{"compound": "ferroelectric orthorhombic HfO2", "system": "Sr-Sr pair (SrHf–SrHf), energetically preferred configuration in each charge state", "method": "DFT-HSE06", "remark": "the supercell may bias an open shell's anisotropy; not checked against measurements", "change in formation energy at a hydrostatic volume change of -1.5% (charge 0) [meV]": 573, "change in formation energy at a hydrostatic volume change of +1.5% (charge 0) [meV]": -564, "change in formation energy at -2% biaxial strain in the (001) plane (charge 0) [meV]": 870, "change in formation energy at +2% biaxial strain in the (001) plane (charge 0) [meV]": -891, "change in formation energy at -1% strain under uniaxial stress along [100] (charge 0) [meV]": 93, "change in formation energy at +1% strain under uniaxial stress along [100] (charge 0) [meV]": -99}